Calculated properties

PBEsol predicts that tetragonal ordered CoGe0.4Si0.6 [P4/mmm, no. 123] has a total magnetic moment per atom of 0.3 Bohr magnetons per atom.